First-principles data

According to DFT-PBEsol, a (001) film of nickel monosilicide (NiSi) (thickness ≈ 14 Å, Pt substituted for the outermost Ni) has a work function φ of 4.70 eV.